Task: estimate the DFT-PBEsol result for Ga6AlAs6Sb in Cm (+0.8% biaxial strain in the (001) plane) (remark: doubtful: the gap is so narrow that the bands may be inverted).
Answer: mean electron effective mass 0.02 electron masses

Q: What does DFT (LDA) give for GaAlP$_{2}$ in P3m1?
A: The mean electron effective mass is 0.33 electron masses.

Task: estimate the DFT-PBE result for ZrSiC2 in P63mc.
Answer: mean electron effective mass 0.48 electron masses

Q: What does DFT (r2SCAN) give for thortveitite-type magnesium diarsenate (under uniaxial strain of +2% in the [100] direction, other dimensions fixed)?
A: The mean electron effective mass is 0.41 electron masses.

Task: estimate the DFT-PBEsol result for AlIn3P4 in P-43m (-1% uniaxial strain along [110]).
Answer: mean electron effective mass 0.11 electron masses

Q: What does GFN1-xTB (tight binding) give for GeSi$_{11}$ in P3m1?
A: The mean electron effective mass is 0.34 electron masses.

Task: estimate the WC result for KYF4 in R-3m.
Answer: mean electron effective mass 0.56 electron masses

Q: What does AM05 give for Si$_{2}$CO$_{6}$ in C222 (P = 2.5 GPa)?
A: The mean electron effective mass is 0.69 electron masses.

Task: estimate the DFT (LDA) result for Sc$_{2}$YAlN$_{4}$ in Cm (remark: doubtful: the gap is so narrow that the bands may be inverted).
Answer: mean electron effective mass 0.24 electron masses

Q: What does DFT-PBE give for YScInN$_{3}$ in P3m1?
A: The mean electron effective mass is 0.49 electron masses.

Q: What does DFT (r2SCAN) give for CsBaI$_{3}$ in Pnma?
A: The mean electron effective mass is 1.03 electron masses.

Task: estimate the DFT (r2SCAN) result for AlPb$_{2}$NbO$_{6}$ in Amm2 (Amm2 ordered phase, 67% dissimilar pairs) (remark: doubtful).
Answer: mean electron effective mass 1.42 electron masses